crystal & space group & functional & energy of mixing from AlN and BN in the P63mc structure [meV/atom] \\
\hline
AlB$_3$N$_4$ & #186 & PET-OMat-S (machine-learned potential) & 220.8 \\